First-principles data

According to r²SCAN, CoNi2Pt (No. 139) has an absolute local spin moment on Co including SOC of 2.04 μB, an absolute local spin moment on Ni including SOC of 0.86 μB, an absolute local spin moment on Pt including SOC of 0.40 μB and a net μ_spin (SOC) of 3.89 μB per formula unit. According to r2SCAN+rVV10, CdZnTe2 (No. 8) has an average QTAIM charge of Cd of 0.59 e, an average QTAIM charge of Zn of 0.62 e and an average QTAIM charge of Te of -0.61 e. According to r2SCAN+U+rVV10, Pb2MnBr6 (C2/m) has a hole eff. mass (b direction) of 2.4 m0, a c-axis hole effective mass of 9.5 m0 and a hole effective mass perpendicular to the bc plane of 14 m0. At the r²SCAN level, Ca5Ag5Zn2 (No. 12) shows a perceptual lightness L* of 88, a color coordinate a* of 1, a yellowness (b*) of 3 and a CIELAB chroma of 3. According to r²SCAN, V3CrCo12 (No. 123) has a DOS(E_F) of 0.70 per eV per atom. According to r²SCAN, Hf2Fe3Si4 (No. 64) has an elastic constant C11 of 339 GPa, an elastic constant C12 of 124 GPa, an elastic constant C13 of 117 GPa, an elastic constant C22 of 299 GPa, an elastic constant C23 of 89.1 GPa and an elastic constant C33 of 338 GPa. According to r2SCAN shifted to the HSE06 gap, BaVAsO6 (No. 149) has a long-wavelength refractive index of 2.08, an electronic dielectric constant of 4.35, a refractive index n (λ = 589 nm) of 2.18, a static electronic birefringence of 0.115, a 589 nm birefringence of 0.138 and a V_d of 15. At the r²SCAN level, SrAu2GaSn (No. 119) shows an unscreened Drude plasma frequency ħω_p of 5.88 eV, a minimum principal-axis bare plasma energy ħω_p,min of 4.70 eV, a lowest volume plasmon energy E_p of 12.33 eV, a Q_LSP (−ε′/ε″) at 633 nm of 1.1, a solar energy absorption of an opaque layer of 32 % and a daylight transmission at 10 nm thickness of 37 %. At the r²SCAN level, ScIrCuAl (No. 216) shows a n(Sc 3d) per atom summed over filled states of 2.0, a normalized first moment of the occupied Sc 3d projected density of states about E_F of -2.80 eV, a n(Ir 5d) per atom summed over filled states of 8.2, a normalized first moment of the occupied Ir 5d projected density of states about E_F of -3.00 eV, a n(Cu 3d) per atom summed over filled states of 9.7 and a normalized first moment of the occupied Cu 3d projected density of states about E_F of -3.53 eV. At the r²SCAN level, skutterudite LaRu4As12 shows an elastic constant C11 of 258 GPa, an elastic constant C12 of 75.8 GPa and an elastic constant C44 of 76.5 GPa. According to r²SCAN, LaTcNiSi2 (No. 119) has a DOS(E_F) of 0.69 per eV per atom. According to r2SCAN+rVV10, La4RhIrTe2 (No. 10) has a n(La 5d) per atom summed over filled states of 2.0, a normalized first moment of the occupied La 5d projected density of states about E_F of -2.63 eV, a n(La 4f) per atom summed over filled states of 0.2, a normalized first moment of the occupied La 4f projected density of states about E_F of -2.14 eV, a n(Rh 4d) per atom summed over filled states of 8.4 and a normalized first moment of the occupied Rh 4d projected density of states about E_F of -2.31 eV. At the r2SCAN+U+rVV10 level, RbTl2TiCl6 (No. 2) shows a hole effective mass m_h* at 10° to the [101] axis of 2.1 m0, a hole effective mass m_h* at 8° to the [10−1] axis of 6.7 m0 and an effective mass of holes at 2° to the ac-plane normal of 36 m0. According to r2SCAN+rVV10, NbS3-I has a CB effective mass m_n* within the layers of 0.43 m0, an electron effective mass for density of states calculations of 1.2 m0, a CB effective density of states at room temperature of 3.4e+19 cm^-3, an energy of the next conduction band above the lowest one of 0.03 eV, a hole effective mass m_h* of 2.1 m0 and an in-plane hole effective mass of 2.5 m0. According to r2SCAN+rVV10, Pb5SnS6 (No. 12) has an electron effective mass for density of states calculations of 0.36 m0, a CB effective density of states at room temperature of 5.5e+18 cm^-3, an energy of the next conduction band above the lowest one of 1.05 eV, a hole effective mass m_h* of 0.14 m0, a density of states effective mass of holes of 0.19 m0 and an effective density of states in the valence band at room temperature of 2e+18 cm^-3. At the HSE level, Sr2EuCu2GaO7 (No. 46) shows a calculated band gap of 2.57 eV. According to r²SCAN, CaRh2PdC (P4/mmm) has an unscreened Drude plasma frequency ħω_p of 3.35 eV, a minimum principal-axis bare plasma energy ħω_p,min of 3.04 eV, a lowest volume plasmon energy E_p of 11.53 eV, a Q_LSP (−ε′/ε″) at 633 nm of 0.07, a solar energy absorption of an opaque layer of 46 % and a daylight transmission at 10 nm thickness of 25 %. According to r2SCAN+U, HfV2O6 (No. 8) has a θ_CW of -5.6 K. According to r2SCAN+rVV10, TaSe3 (No. 11) has a volume-normalised absorption cross-section of a small spherical particle in water over 400–700 nm of 12 μm²/μm³ and a volume-normalised absorption cross-section of a small spherical particle in water over 700–1350 nm of 5.4 μm²/μm³. At the r²SCAN level, SrLaPd2In4 (Amm2) shows a DOS(E_F) of 0.50 per eV per atom. At the r²SCAN level, K2Ti2O5 (C2/m) shows a n(K 3p) per atom summed over filled states of 6.0, a mean energy of the filled potassium 3p states measured from the valence band edge of -11.63 eV, a n(Ti 3d) per atom summed over filled states of 2.1, a mean energy of the filled titanium 3d states measured from the valence band edge of -2.35 eV, a n(O 2p) per atom summed over filled states of 5.0 and a mean energy of the filled oxygen 2p states measured from the valence band edge of -1.63 eV. According to r²SCAN, Ca4PtAg (No. 123) has an enthalpy of formation of -0.46 eV atom⁻¹. At the r2SCAN+rVV10 level, BaPtBi (No. 187) shows a NN Pt–Bi separation of 2.72 Å and a NN Ba–Pt separation of 3.63 Å. According to r²SCAN, CaMg2Pd2Ge2 (R-3m) has an imaginary dielectric function ε_2 (interband only) at 3 eV of 13 and an imaginary dielectric function ε_2 (interband only) at 5 eV of 6.5.